compound  case  method  bond order (Wiberg) of the Ge–H linkage to the departing fragment  IAO charge on the central Ge atom [e]  IAO atomic charge on the departing H atom [e]  WBI of the newly formed Ge–O bond
intermediate in the aqueous cleavage of the Ge-H bond of GeH2(SiH3)-H (a cluster model of SiGe) by NH2O⁻  3 further explicit waters, etchant at 1 mol/L, associative path; at this point: adduct  ωB97M-V/SMD//B3LYP-D4  0.75  0.35  -0.26  0.27